Computed values

LaNiZnSi (R3m), on the lattice of LaNiZnAl by DFT-PBEsol → density of states within about 0.2 eV of the Fermi level 0.716 states/eV per atom, mean Fermi velocity 3.536 10⁵ m/s, Drude plasma energy (mean over directions) 3.975 eV, Drude plasma energy (in the basal plane) 4.145 eV, Drude plasma energy (along c) 3.613 eV, resistivity times mean free path, ρλ (mean over directions) 13.38 10⁻¹⁶ Ω m²
RbK₂H₂F (I4/mmm), -0.75% biaxial strain in the (001) plane by DFT (LDA) → volume 19.7 Å³ per atom